DFT results

Calculations on the point defect C_{i} in cubic boron monophosphide (q = +1, 1 unpaired spin) with HSE06 (remark: from a small supercell, whose images affect the defect strongly) yield a nearest-neighbor C–B distance of 1.44 Å, a C–B stretching force constant for the nearest B atom of 33.3 eV/Å², a C–P distance to the 2 nearest P neighbors of 1.75 Å and a C–P bond-stretching force constant (2 nearest P neighbours) of 18.7 eV/Å².